Computed values

| compound | space group | method | result |
|---|---|---|---|
| VBiCaO5 | No. 61 | DFT (r2SCAN) | hole–LO-phonon Fröhlich coupling α_h 6.12 |
| zinc sulfide | No. 186 | DFT (r2SCAN) | hole–LO-phonon Fröhlich coupling α_h 1.20; h⁺ polaron binding energy 52 meV; hole polaron effective mass 1.7 mₑ |
| Ir2ZnSe4 | No. 227 | DFT (r2SCAN) | hole–LO-phonon Fröhlich coupling α_h 0.226; h⁺ polaron binding energy 4.0 meV; hole polaron effective mass 1.5 mₑ |
| Al2Mg2Te2S3 | No. 164 | r²SCAN+rVV10 and r²SCAN | hole–LO-phonon Fröhlich coupling α_h 1.33; h⁺ polaron binding energy 52 meV; hole polaron effective mass 0.99 mₑ |